{"compound": "the 180° domain wall on (11-20) in wurtzite AgI", "system": "the armchair inversion boundary", "method": "r2SCAN+rVV10", "remark": "not checked against measurements; a lower form on the path isn't counted", "domain wall energy [mJ/m²]": -4.2, "ΔE‡ for a one-step displacement of the whole domain wall, per wall area [mJ/m²]": 25.2, "critical electric field for barrier-free rigid-wall translation at 0 K [MV/cm]": 18}
{"compound": "(100) 180° DW in polar Pca21-phase Hf0.5Zr0.5O2", "system": "with the tetragonal pattern reversed and the polar layers in register, cations ordered in planes that alternate along c", "method": "RPA@r2SCAN on r2SCAN+rVV10 geometries", "remark": "not checked against measurements; in a short cell, with convergence untested", "domain wall energy [mJ/m²]": 267, "barrier for the whole wall to move one step with oxygen crossing the cation plane [mJ/m²]": 38.0}
{"compound": "(31-40)-plane 180° domain wall of wz-MgS", "system": "an IDB* broken by a kink at every 3.5 cells, which steps forward by shifting these kinks along, with both directions across the polar axis strained by -3%", "method": "LDA on r2SCAN+rVV10 geometries", "remark": "not checked against measurements", "domain wall energy [mJ/m²]": 127.3, "ΔE‡ for a one-step displacement of the whole domain wall, per wall area [mJ/m²]": 69.1}
{"compound": "(100) 180° DW in polar Pca21-phase ZrO2", "system": "wall preserving the tetragonal pattern and polar-layer alignment, Δa/a = +3% and Δb/b = 0% at right angles to the polar axis", "method": "PBEsol", "remark": "not checked against measurements", "domain wall energy [mJ/m²]": 186.6, "domain-wall migration barrier for a one-step shift of the whole wall, with O staying in its cation tetrahedron [mJ/m²]": 86.5, "cross-wall polarization change (O staying in its cation tetrahedron) [μC/cm²]": 95.3}